Calculated properties

When MgFeSnO4 [Imma] is calculated with r²SCAN+U (remark: has imaginary modes), the most imaginary phonon frequency is -273 cm-1, the highest phonon frequency is 668 cm-1 and the highest longitudinal phonon frequency at gamma is 668 cm-1. When AgCo(SeO4)2 [C2/m] is calculated with r²SCAN+U (remark: has imaginary modes), the most imaginary phonon frequency is -36 cm-1, the highest phonon frequency is 918 cm-1 and the highest longitudinal phonon frequency at gamma is 918 cm-1. We ran r2SCAN on Sr6InRu2O12 [C2/m] (remark: has imaginary modes) and found that its most imaginary phonon frequency is -70 cm-1. When BiO(NO3) [Aem2] is calculated with r²SCAN+rVV10 (remark: has imaginary modes), the most imaginary phonon frequency is -51 cm-1, the highest phonon frequency is 1641 cm-1 and the highest longitudinal phonon frequency at gamma is 1641 cm-1. We ran r²SCAN+U on BaFe(CO3)2 [P-1] (remark: has imaginary modes) and found that its most imaginary phonon frequency is -66 cm-1, its highest phonon frequency is 1565 cm-1 and its highest longitudinal phonon frequency at gamma is 1565 cm-1. We ran r²SCAN+U on ZnVF5 [C2/c] (remark: has imaginary modes) and found that its most imaginary phonon frequency is -36 cm-1, its highest phonon frequency is 710 cm-1 and its highest longitudinal phonon frequency at gamma is 710 cm-1. When CaSnGeO5 [C2/c] is calculated with r2SCAN (remark: has imaginary modes), the most imaginary phonon frequency is -16 cm-1 and the highest phonon frequency is 851 cm-1. When AgGeS2 [Pmn2_1] is calculated with r2SCAN (remark: has imaginary modes), the most imaginary phonon frequency is -148 cm-1 and the highest phonon frequency is 386 cm-1. When BaSr2Hf2O7 [I4/mmm] is calculated with r2SCAN (remark: has imaginary modes), the most imaginary phonon frequency is -99 cm-1, the highest phonon frequency is 829 cm-1 and the highest longitudinal phonon frequency at gamma is 704 cm-1. When InTiNbO6 [P-31c] is calculated with r2SCAN (remark: has imaginary modes), the most imaginary phonon frequency is -80 cm-1, the highest phonon frequency is 752 cm-1 and the highest longitudinal phonon frequency at gamma is 748 cm-1. We ran r²SCAN+rVV10 on tin(II) fluoroborate [C2/m] (remark: has imaginary modes) and found that its most imaginary phonon frequency is -84 cm-1, its highest phonon frequency is 1198 cm-1 and its highest longitudinal phonon frequency at gamma is 1197 cm-1. When SrCaS6 [C2] is calculated with r2SCAN (remark: has imaginary modes), the most imaginary phonon frequency is -31 cm-1, the highest phonon frequency is 493 cm-1 and the highest longitudinal phonon frequency at gamma is 493 cm-1.